First-principles data

Formula	Symmetry	System	Functional	Remark	Top optical phonon [cm-1]
hafnium zirconium nitride (HfZr2N3)	P-6m2	-	PET-OMAD-S (machine-learned potential)	without LO-TO splitting	635
lead tin selenide (Pb6SnSe7)	I4/mmm	-	MACE-MPA-0 (machine-learned potential)	without LO-TO splitting	156
gallium(III) antimonide (GaSb)	-	two-dimensional structure	GGA-PBE	without LO-TO splitting	246
Mn-Co-Ni compound MnCo2Ni3	C2/m	-	MACE-MPA-0 (machine-learned potential)	without LO-TO splitting	253